Formula; Case; Theory; Result
addition reaction MoO2I2 + SiH4 → Mo(SiH3O)(OH)I2 in the gas phase; -; ωB97X-D3(BJ); "r(H···Si) in the product (cleaved bond) 4.89 angstrom; Mayer bond order of the broken H-Si bond in the product 0.00; length of the newly formed H–O bond in the product 0.97 angstrom; H–O Mayer bond order in the product (new bond) 0.93; length of the newly formed Si–O bond in the product 1.67 angstrom; Si–O Mayer bond order in the product (new bond) 0.98"
addition reaction RuO4 + SiH4 → RuO2(SiH3O)(OH) in the gas phase; -; ωB97X-D3(BJ); "r(H···Si) in the product (cleaved bond) 3.79 angstrom; Mayer bond order of the broken H-Si bond in the product 0.00; length of the newly formed H–O bond in the product 0.97 angstrom; H–O Mayer bond order in the product (new bond) 0.93; length of the newly formed Si–O bond in the product 1.67 angstrom; Si–O Mayer bond order in the product (new bond) 1.02"
transition state of the gas-phase reaction RuO4 + SiH(OSiH3)3 → RuO2(OSi(OSiH3)3)(OH); "singlet path; second reactant: a molecular model of a hydride; surface modeled: silica"; ωB97X-D3(BJ); "r(H–Si) for the bond being broken 1.56 angstrom; MBO of the breaking H–Si bond 0.68; d(H–O) of the forming bond 1.59 angstrom; forming-bond H-O Mayer BO 0.17; d(Si–O) of the forming bond 2.35 angstrom; forming-bond Si-O Mayer BO 0.26"